Within GAM, AsI6MnTl (11-20) (space group P312, #149) (7.3 Å film) (remark: doubtful: it includes the strain energy of another functional's geometry) is found to have a surface energy of 0.0 J/m2.
At5Cs2Li3 (010) (space group C2/m, #12) (4.8 Å film) was studied in HSE, where its surface energy equals 0.1 J/m2.
GeLa6S2Te3 (010) (space group C2/m, #12) (19.3 Å film) was studied in HISS (remark: doubtful: it includes the strain energy of another functional's geometry), where its surface energy equals 0.8 J/m2.
Within PET-OMAD-S (machine-learned potential), Ag4ScY (101) (space group P4/mmm, #123) (10.0 Å film) is found to have a surface energy of 1.5 J/m2.
C2PSnTi4 (11-20) (space group P-6m2, #187) (7.9 Å film) was studied in DFT-LDA (remark: doubtful: it includes the strain energy of another functional's geometry), where its surface energy equals 2.5 J/m2.
Within HSE12s, Ag2GeMgO4 (100) (space group I-4, #82) (12.5 Å film) (remark: doubtful: it includes the strain energy of another functional's geometry) is found to have a surface energy of 1.0 J/m2.
Within Vashishta (force field), the (001) surface of InP (space group P42/mnm) (10.4 Å film) is found to have a surface energy of 0.5 J/m2. Measurements on InP (F-43m) find a surface energy of 0.86 J/m² ((110) face, fracture surface energy).
Ta4W (100) (space group I4/m, #87) (3.6 Å film) was studied in PET-OMat-S (machine-learned potential), where its surface energy equals 2.8 J/m2.
The (101) surface of Ba2La4As3N2 (space group I4/mmm) (9.5 Å film) was studied in GGA-PBEsol, where its surface energy equals 0.7 J/m2.
Within HSE, AuCs3Ge4 (100) (space group Pmmn, #59) (7.1 Å film) is found to have a surface energy of 0.2 J/m2.
Within HISS, AlAsGaSb (010) (space group Pmm2, #25) (14.6 Å film) (remark: doubtful: it includes the strain energy of another functional's geometry) is found to have a surface energy of 0.7 J/m2.
Within PET-OMat-S (machine-learned potential), Al3Nb2 (100) (space group C2/m, #12) (3.5 Å film) is found to have a surface energy of 1.8 J/m2.